DFT results

## ordered In0.25Al0.75N in P2_1, #4, carbon substituting for nitrogen (site 1 of 4), substituted fraction x = 1/16
r2SCAN+D3(BJ) results
remark: doubtful: it includes the strain energy of another functional's geometry
substitution energy E_sub: 4.74 eV

## Ti2NbMo3N6 (titanium niobium molybdenum nitride) in R3, #146, boron substituting for nitrogen (site 1 of 2), substituted fraction x = 1/24
r2SCAN+SOC results
remark: doubtful: it includes the strain energy of another functional's geometry
substitution energy E_sub: 2.12 eV